Fe4Ca4P4C3N in I4mm
functional: PET-OMat-S (machine-learned potential)
S-wave velocity of the polycrystalline material: 3.888 km/s
θD from elastic constants: 531.2 K

Ta4TiWMo10 in Cmmm
functional: PET-OMat-S (machine-learned potential)
S-wave velocity of the polycrystalline material: 2.530 km/s
θD from elastic constants: 333.7 K

SrBa5S5O in Cm
functional: SevenNet-0 (machine-learned potential)
S-wave velocity of the polycrystalline material: 2.186 km/s
θD from elastic constants: 229.0 K

Lu2S3O in Cm
functional: DFT-r2SCAN
S-wave velocity of the polycrystalline material: 2.308 km/s
θD from elastic constants: 284.3 K